Compound  Space group  System  Functional  Remark  E_vac − E_VBM [eV]
In2BP3(100)  I-4m2  film thickness 7.5 Å  r²SCAN  -  4.67
RbNa2AuO2(001)  Pnnm  film thickness 10.1 Å  PBEsol  -  3.07
Cu2HgSiSSe3(010)  Cm  film thickness 8.0 Å  MS-PBEl  -  5.52
HfSn2S3Se3  R3  free-standing 2D crystal, 1L  r2SCAN+D3(BJ)  doubtful  6.37
CsKS(100)  P4/nmm  film thickness 10.1 Å  HSE06  -  3.41
RbKSe5(010)  Cm  film thickness 21.0 Å  HISS  doubtful: the cells may differ in a second way, such as a distortion that only some of them made, so their differences needn't come from the stated change  4.99
CsSnSbBr6(11-20)  P312  film thickness 7.4 Å  N12-SX  -  6.73
RaCd2As2(11-20)  P-3m1  film thickness 9.1 Å  PBEsol  -  3.76
YbF3  Pnma  (010) surface, 6.8 Å film  PBEsol  4f levels left out  9.18
KN3(11-20)  R-3m  film thickness 8.3 Å  HSE06  -  5.66
InMnF3(100)  Ama2  film thickness 6.1 Å  HSEsol  not the ground state  6.07
Cs2PdSb2(010)  Cmcm  film thickness 15.1 Å  HLE17  -  2.87
Na3ScF6(001)  P21/c  film thickness 12.2 Å  PBEsol  -  7.50
GeSi5(010)  P21/m  3.9 Å slab, dangling bonds saturated with H  PBEsol  -  5.03
Ba2CrO3F(100)  P4/nmm  film thickness 3.9 Å  PBEsol  -  1.84
YMoN3(110)  P21/m  film thickness 11.9 Å  LDA  -  5.84
ordered Sc0.5Al0.5N(001)  P4/nmm  film thickness 8.4 Å  r²SCAN  -  3.16
Zn2HfO4(010)  Pbam  film thickness 14.4 Å  TASK  -  5.87
RuPS  P21/c  (100) surface, 5.3 Å film  HISS+SOC  -  5.50
Rb2PdF3Cl  Amm2  (110) surface, 8.9 Å film  r²SCAN  -  4.91
RbBeI3(001)  C2/m  film thickness 6.0 Å  r²SCAN  -  6.07
InAl2N3  Imm2  (010) surface, 14.6 Å film  TM  -  5.85
RbH2OF(010)  Pnma  film thickness 4.1 Å  PBEsol  doubtful: the cells may differ in a second way, such as a distortion that only some of them made, so their differences needn't come from the stated change  6.06
Cs2TlAs(010)  Amm2  film thickness 11.2 Å  HLE16  -  1.98